Calculated properties

PbFCl-type PrOCl (at 600 K) was studied in r²SCAN, where its frequency ω at which the normalized cumulative κL reaches 50% equals 85 1/cm and its frequency ω at which the normalized cumulative κL reaches 90% equals 408 1/cm.
Within r2SCAN+U, La2CoGaO6 (space group R-3) (at 600 K) is found to have a frequency ω at which the normalized cumulative κL reaches 50% of 99 1/cm and a frequency ω at which the normalized cumulative κL reaches 90% of 390 1/cm.